Simulation summary

| Formula | System | Method | Remark | Result |
|---|---|---|---|---|
| SiO2 | recoiling O atom, α-quartz structure, bonded to 2 Si, 180-atom cell at 0 K, kicked along [0.45 0.55 -1 -0.62], 48° from pointing at a bonded neighbour, on a line that passes 0.6 Å from the O atom 4.5 Å ahead, one trajectory after a recoil of 22.6 eV | PBEsol on r²SCAN geometries | not checked against measurements | highest potential energy of any trajectory frame, referenced to the ideal crystal 15.34 eV |
| amorphous InGaZnO4 | O atom (bonded to 2 In, 1 Ga and 1 Zn; 3.54 Å from the defect) at an O vacancy holding one H (charge -1; as H on metal; the missing O was bonded to 1 In, 1 Ga and 1 Zn; nearest metals In at 1.8 Å, Zn at 1.9 Å, Ga at 2.1 Å, In at 2.7 Å and In at 3.5 Å) | LAK on r²SCAN geometries | such values missed their lab check; a learned potential made the glass; it may ionize in a larger cell; metals trap two of the electrons, and in HSE06 such forms are almost never as stable as charge +1 | ¹⁷O quadrupole coupling constant (C_Q) -2.13 MHz |
| amorphous phase of In-Ga-Zn-O with 2:2:1 cation stoichiometry | O atom (bonded to 3 In; to 3 In and 1 Zn without the defect; 3.98 Å from the defect) at interstitial H (charge -1; as a hydroxyl; nearest metals Zn at 2.5 Å, In at 2.7 Å, Zn at 2.7 Å, In at 3.0 Å and Ga at 3.1 Å) | LAK on r²SCAN geometries | such values missed their lab check; a learned potential made the glass; metals trap two of the electrons, and in HSE06 such forms are almost never as stable as charge +1 | ¹⁷O quadrupole coupling constant (C_Q) 4.20 MHz |
| amorphous phase of In-Ga-Zn-O with 1:3:6 cation stoichiometry | In atom (bonded to 6 O; 3.78 Å from the defect) at an O vacancy holding one H (charge -1; as H on metal; the missing O was bonded to 1 In, 1 Ga and 2 Zn; nearest metals Ga at 1.9 Å, Zn at 2.0 Å, Zn at 2.3 Å, In at 2.9 Å and Zn at 3.5 Å) | r²SCAN | not checked against measurements; a learned potential made the glass; it may ionize in a larger cell; metals trap two of the electrons, and in HSE06 such forms are almost never as stable as charge +1; without the cell's charged background, about 0.2 eV higher per unit of positive charge; with the core hole its sign may differ | In 1s binding energy shift without final-state effects, relative to the In average in the defect-free film 0.06 eV; change in the atom's initial-state In 1s binding energy on introducing the defect 0.07 eV |
| bulk Ge (Fd-3m) containing Bi_Ge defects at a site fraction of 1.56% (6.8×10²⁰ cm⁻³) | periodically repeated neutral dopants, lattice constants fixed at the undoped r2SCAN values, no SOC, L-point conduction band edge | HSE06 on r²SCAN geometries | not checked against measurements; the sampled k-points may miss some valleys | E_F − E_C (undoped host with the same number of electrons in jellium) 0.406 eV |
| gaseous ZrCl2Br | name: bromodichlorozirconium | ωB97X-D3(BJ) | - | harm. freq. (mode 1/6, ascending) 54 cm^-1; harm. freq. (mode 2/6, ascending) 72 cm^-1; harm. freq. (mode 3/6, ascending) 85 cm^-1; harm. freq. (mode 4/6, ascending) 287 cm^-1; harm. freq. (mode 5/6, ascending) 405 cm^-1; harm. freq. (mode 6/6, ascending) 433 cm^-1 |
| Mo monomer on Pt(100) | - | RPBE | the same calculation in r2SCAN+rVV10 missed its lab check on barriers; the adatom is metastable, as it's lower once it enters or rearranges the surface | E_a for hopping along the fast-diffusion direction 1.686 eV; E_exch, barrier for swapping with a top-layer atom 0.003 eV |
| Rh single atom on free-standing 1L h-BN with a four-atom vacancy cluster (one N plus three neighbours) terminated by 6 H, one per rim atom | as adsorbed | r²SCAN+rVV10 | this method missed its lab check | perpendicular distance from the mid-plane of the sheet 1.84 angstrom |